- ordered KNa0.5Li0.5S0.5Se0.5 in Pmm2: r²SCAN+SOC mixing energy relative to K2Li2SSe and K2Na2SSe in the P4mm structure 25.18 meV per atom